With DFT-r2SCAN, we obtain for the (110) surface of NiIrCuGa (F-43m) (ending in NiIrCuGa over NiIrCuGa) a mean tensile surface stress (τ_11 + τ_22)/2 of 3.6 N/m.
Calculations on a neutral iridium vacancy defect in tetragonal BaIr₄Sn₆ intermetallic (I-42m) (μ_Ir at the Ir-rich limit) with DFT-r2SCAN yield a formation energy of 1.76 eV.
Calculations on a substitutional selenium impurity at the antimony site in half-Heusler YPdSb (under the most favorable growth conditions for the defect) with r2SCAN with HSE06 band edges yield a formation energy with the Fermi level at midgap of 1.44 eV.
Calculations on monoclinic rubidium gold bromide RbAuBr₅ (C2/c) with r2SCAN+rVV10 yield a shortest Au–Br bond length of 2.47 angstrom and a shortest Rb–Br bond length of 3.52 angstrom.
Calculations on the (111) surface of B2 FeRh (Pm-3m) (ending in half a plane of Fe over Rh) with DFT-r2SCAN yield a surface energy γ of 2.44 J m-2.
With r2SCAN+U, we obtain for the monoclinic CaFeO₂Cl (001) surface (C2/m) (terminated by Cl over Ca) a magnetization integrated within the sphere around each topmost Fe atom of 3.81 Bohr magnetons.
Calculations on migration of the cesium vacancy in monoclinic Cs₂Ru(NO)Cl₅·2H₂O (P2₁/c) (ion charge: 1, path: the easiest) with HSE06 on a learned potential's paths yield a migration energy barrier of 0.43 eV.
With r2SCAN with HSE06 band edges, we obtain for a native fluorine interstitial in orthorhombic barium magnesium fluoride BaMgF₄ (Cmc2₁) an unpaired electron count at charge +1 of 0.00, an unpaired electron count at charge 0 of 1 and an unpaired electron count at charge -1 of 0.00.
Calculations on a substitutional silicon impurity at the germanium site in argutite (GeO₂) with DFT-HSE06 (remark: shallow levels aren't counted) yield a charge state stable across the entire band gap of 0 e.
Calculations on a hydrogen interstitial defect in cubic TiFeRhAl intermetallic (F-43m) (under the most favorable growth conditions for the defect) with r2SCAN with HSE06 band edges yield a formation energy with the Fermi level at midgap of 1.57 eV.
With DFT-r2SCAN, we obtain for the (201) surface of Sr2Ru3O10 (P-1) (ending in RuO4 (out of Ru2O10) over O) a vacuum work function of 5.13 eV.
Calculations on the (0001) surface of HgGa4P4Se (R3m) (ending in half a plane of Hg over P, from the bulk band edges) with DFT-HSE06 yield an EA of 2.79 eV.
With r2SCAN+U, we obtain for the (100) surface of Ni5O8 (C2/m) (ending in Ni over 4 O, from the bulk band edges) an E_vac − E_VBM of 6.03 eV.
With DFT-r2SCAN, we obtain for a nitrogen–sulfur defect pair (Nᵢ–S_{O}) in monoclinic HfO₂ (P2₁/c) (remark: S_O–N_i(+5) can rearrange into a lower defect; S_O–N_i(+5) may not be converged; S_O–N_i(+3) can rearrange into a lower defect; S_O–N_i can rearrange into a lower defect; a level of S_O–N_i may be missing) a transition level ε(+5/+3) measured from the VBM of 0.34 eV.
With r2SCAN+rVV10 with HSE06 band edges, we obtain for a substitutional cobalt impurity at the indium site in cubic indium aluminum antimonide InAl₃Sb₄ (P-43m) an unpaired electron count at charge 0 of 2, an unpaired electron count at charge -1 of 3 and an unpaired electron count at charge -2 of 2.
With DFT-r2SCAN, we obtain for the (010) surface plane of gudmundite (FeSbS) (terminated by SbS over Fe) an outward shift δz of outer Sb atoms with respect to mid-slab of 0.13 angstrom and an outward shift δz of outer S atoms with respect to mid-slab of -0.01 angstrom.
Calculations on C on O's site in rutile SnO2 (P42/mnm) with PBE0 yield a metastable transition level ε(0/-1) measured from the VBM of 2.49 eV.
Calculations on the tetragonal YCuOTe (101) surface (P4/nmm) (terminated by Y over CuO, from the bulk band edges) with DFT-r2SCAN yield an E_vac − E_VBM of 3.24 eV.
With r2SCAN+rVV10, we obtain for monoclinic Ti₂Te₃S (Pm) a monolayer strain on release from the crystal of -0.3 %, a center-to-center distance between adjacent layers in the bulk of 6.60 angstrom and a d_min (interlayer, atom to atom) of 3.81 angstrom.
Calculations on a selenium vacancy defect in tetragonal Be₂TeSe (I-42d) with r2SCAN with HSE06 band edges yield a transition level ε(+2/+1) measured from the VBM of 1.35 eV, a transition level ε(+2/+1) measured down from the CBM of 1.60 eV, a transition level ε(+1/0) measured from the VBM of 1.44 eV, a transition level ε(+1/0) measured down from the CBM of 1.52 eV, a transition level ε(0/-2) measured from the VBM of 2.54 eV and a transition level ε(0/-2) measured down from the CBM of 0.41 eV.
Calculations on the orthorhombic chromium boride Cr₃B₄ (001) surface (Immm) (terminated by Cr over B) with DFT-r2SCAN yield a mean tensile surface stress (τ_11 + τ_22)/2 of 0.7 N/m.
Calculations on indium on the sodium site in tetragonal sodium indium tin sulfide NaInSnS₄ (I-4) with r2SCAN+rVV10 with HSE06 band edges (remark: further charges may be stable) yield a no-phonon line energy for electron trapping by the defect in charge state +2 of 1.59 eV, a d_FC (electron capture, initial charge state +2) of 0.54 eV, an average phonon energy for electron capture in charge state +2 of 23 meV, a configuration-coordinate crossing-point barrier for electron capture by the +2 charge state of 0.50 eV, a luminescence band maximum for radiative capture of an electron by the defect with charge +2 of 1.05 eV and a PL band width W(300 K) for electron capture by the +2 state of 0.41 eV.
With r2SCAN+rVV10, we obtain for monoclinic copper nickel telluride CuNiTe (C2/m) a cell volume per atom of 17.5 Å³ per atom.
Calculations on the monoclinic La₂Te₄O₁₁ (001) surface (C2/c) (terminated by a half-occupied layer of O over Te, from the bulk band edges) with DFT-HSE06 yield an EA of 1.58 eV.
Calculations on N on S's site in Zn2SeS (R3m) (in the growth that favours it most) with r2SCAN with HSE06 band edges yield a formation energy with the Fermi level at midgap of 1.52 eV.
Calculations on a substitutional iron impurity at the scandium site in monoclinic Sc₂Se₂S (C2/m) (4g (0, 0.34, 0)) with r2SCAN with HSE06 band edges yield a transition level ε(+1/0) measured from the VBM of 0.01 eV, a transition level ε(+1/0) measured down from the CBM of 1.51 eV, a transition level ε(0/-1) measured from the VBM of 0.89 eV and a transition level ε(0/-1) measured down from the CBM of 0.64 eV.
With DFT-HSE06, we obtain for migration of the Ge_{In}–Vac_{In} pair in cubic indium oxide In₂O₃ (Ia-3) (bixbyite, -2 charge state) a 3D migration barrier of 2.19 eV and a highest transition state energy for dopant hopping of 2.12 eV.
With r2SCAN+rVV10, we obtain for monoclinic strontium lead bromide SrPbBr₄ (P2/m) a calculated direct band gap with SOC of 3.18 eV.
With DFT-HSE06, we obtain for the orthorhombic BaSi₆ON₈ (110) surface (Imm2) (terminated by a half-occupied layer of Ba over N, from the bulk band edges) an E_vac − E_VBM of 5.60 eV.
With DFT-r2SCAN, we obtain for the tetragonal lanthanum tantalum nitride La₃Ta₂N₆ (101) surface (I4/mmm) (terminated by TaN over N) a vacuum work function of 2.45 eV.
With r2SCAN+rVV10, we obtain for a self-trapped hole in PtO2N2 (R-3m) (remark: no self-trapped carrier was found) a trapping energy of 0.00 eV.
Calculations on a random substitutional alloy of Ag₀.₂₅Hf₀.₇₅ (P6₃/mmc) with DFT-r2SCAN yield a cell volume per atom of 20.9 Å³ per atom.